DFT results

1. hydroxylated wurtzite ZnO(0001), with 5.6 bridging OH per nm², recoil ejection of Zn from the surface, kick along the outward normal to the Zn atom, which has 4 Zn-O bonds to the surface and lies 2.37 Å below the highest atom, 1.08 nm² cell at 0 K: DFT-r2SCAN pre-kick mean Zn-O bond length to the surface 1.98 Å, initial Bader charge of the Zn recoil atom 1.27 e, average QTAIM charge of the O atoms directly bonded to it before the impulse -1.28 e